Within r2SCAN+rVV10, Nd-substituted m-phase ZrO2 (P21/c) with a Nd cation fraction of 6.25% and a compensating O-vacancy fraction of 1.56% (epitaxial constraint: polar phase (111), biaxial strain 0%, orientation of lowest energy for this phase, 1 SQS, Zr30Nd2O63) is found to have a mean q_B(Nd) of 2.19 e.